| formula | space group | system | theory | remark | result |
|---|---|---|---|---|---|
| titanium monosilicide (011) surface | Pnma | outer planes as cut: Ti2/Si2/Si2/Ti2 at depths of 0.0/0.8/1.4/2.2 Å, axes: 6.5 × 3.6 × 5.0 Å | r²SCAN+rVV10//rev-vdW-DF2 | not checked against measurements | surface energy 2.42 J/m2 |
| CuAl | C2/m | (110) surface, outer planes as cut: Cu/Cu/Cu/Al at depths of 0.0/0.4/0.8/1.0 Å, axes: 12.1 × 4.1 × 6.9 Å | r²SCAN+rVV10//rev-vdW-DF2 | not checked against measurements | surface energy (at mid-range chemical potentials) 2.27 J/m2 |
| substrate-free Hf0.5Zr0.5O2 film with a thickness of 12 cation layers, cut parallel to the (110) plane of the polar Pca21 crystal | - | polar axis: c, ordering: alternate Hf and Zr planes, adsorbates: none | LDA on r²SCAN+rVV10 geometries | not checked against measurements | surface energy (mean of both faces) 1.79 J/m2; energy relative to the bulk monoclinic (P21/c) phase 386.0 meV per cation; energy of the crystal that it was cut from relative to the bulk monoclinic (P21/c) phase 43.9 meV per cation; magnitude of the difference between its faces' vacuum levels 0.01 eV |
| substrate-free HfO2 film with a thickness of 6 cation layers, cut parallel to the (001) plane of the polar Pca21 crystal | - | P ∥ c, 1×2 cell, 1 O²⁻ moved (P− face → P+ face) per 52 Å² | r²SCAN+rVV10 | not checked against measurements | surface energy (mean of both faces) 2.34 J/m2; energy relative to the bulk monoclinic (P21/c) phase 682.1 meV per cation; energy of the crystal that it was cut from relative to the bulk monoclinic (P21/c) phase 44.8 meV per cation; vacuum level at the polarization's positive face minus that at its negative face -0.53 eV |
| Pt2Si | I4/mmm | (101) surface, outer planes as cut: Pt/Si/Pt/Pt at depths of 0.0/0.8/1.7/3.3 Å, axes: 4.0 × 4.0 × 6.0 Å | optB88-vdW//rev-vdW-DF2 | not checked against measurements | surface energy 1.41 J/m2 |
| free-standing ZrO2 slab (parent phase: monoclinic P21/c, orientation: (110), cation layers: 8) | - | H2O uptake: 5 per 39 Å² per face | r²SCAN+rVV10 | this method missed its lab check | surface energy (mean of both faces, relative to the crystal and free H2O at 0 K) -0.89 J/m2; energy change from the bare film (per H2O taken up, negative if favorable) -1.253 eV |
| Rh2 Si1 (111) surface | Pnma | outer planes as cut: Si/Si/Rh/Rh at depths of 0.0/0.2/0.3/0.5 Å, axes: 5.5 × 3.9 × 7.4 Å | r²SCAN+rVV10//rev-vdW-DF2 | not checked against measurements | surface energy (at mid-range chemical potentials) 2.50 J/m2 |
| unsupported ultrathin film of rutile-phase TiO2 (P42/mnm) consisting of 6 cation planes parallel to (101) | - | biaxial strain ε = +2%, bare surfaces | r²SCAN+rVV10 | not checked against measurements | surface energy (mean of both faces, relative to the equally strained crystal) 1.40 J/m2; magnitude of the difference between its faces' vacuum levels 0.01 eV |